DFT results

## ScCl3 (R-3)
HSEsol results
computed band gap: 5.00 eV

## MnCoP (P-62m, no. 189)
WC results
density of states within about 0.2 eV of the Fermi energy: 0.557 states/eV per atom
spin polarization P close to the Fermi level: -36.58 %
maximum site-projected spin moment: 2.676 Bohr magnetons